- Sr3ZrTi2O9 (space group P4/mmm), +2.4% biaxial strain in the (001) plane: DFT-PBE energy relative to the unstrained cell 14.99 meV/atom, mean in-plane stress, positive in tension 7.410 GPa